Computed values

We ran LDA on SrAuCuGe2 (I-4m2) (+0.75% biaxial strain in the (001) plane) and found that its density of electronic states g(E) within roughly 0.2 eV on either side of the Fermi level is 0.306 states/eV per atom, its total energy per atom referenced to zero strain is 0.663 meV/atom and its average in-plane stress (tensile positive) is 0.965 GPa.
When CdIr2Sn2 (P-3m1) (ε_biax = +2% in the (0001) plane) is calculated with HSE06, the density of electronic states g(E) within roughly 0.2 eV on either side of the Fermi level is 0.350 states/eV per atom, the total energy per atom referenced to zero strain is 10.97 meV/atom and the average in-plane stress (tensile positive) is 4.406 GPa.
We ran vdW-DF3-opt2 on Li2SnI6 (R-3) and found that its atomic volume is 34 Å^3/atom.
We ran LDA on B3CMn8 (P422) (remark: doubtful: it includes the strain energy of another functional's geometry) and found that its enthalpy of formation is -0.4 eV atom⁻¹.
We ran r2SCAN+D3(BJ) on InRhZr4 (P4/mmm) and found that its atomic volume is 21 Å^3/atom.
When Al3Fe4GaGe4 (I4mm) is calculated with PBEsol+SOC, the density of electronic states g(E) within roughly 0.4 eV on either side of the Fermi level is 0.630 states/eV per atom.
When In5PBi2Sb2 (C2/m) is calculated with PBEsol, the incompressibility is 48 GPa.
When Ag4CuRh (Pmmm) is calculated with PBEsol, the lowest zone-centre optic mode frequency (negative when imaginary) is 57.13 1/cm.